DFT results

Q: What does DFT (r2SCAN) give for Sc5HfCu6 (space group Cmmm, No. 65)?
A: The volume is 16.9 Å³/atom.

Task: estimate the hybrid DFT (HSE06) result for Mn2TiV3(PO4)6 (space group P1, No. 1).
Answer: largest unsigned sphere-projected magnetic moment among manganese sites 4.36 μB and largest unsigned sphere-projected magnetic moment among vanadium sites 1.52 μB

Task: estimate the r²SCAN+rVV10 result for K3YI6 (space group R-3, No. 148).
Answer: calculated VBM–CBM gap 3.85 eV

Task: estimate the r²SCAN+rVV10 result for NpSeBr (space group Pmmn).
Answer: electron effective mass along b 3.2 m_e, m_e* along a 4.0 m_e and electron effective mass along c 40 m_e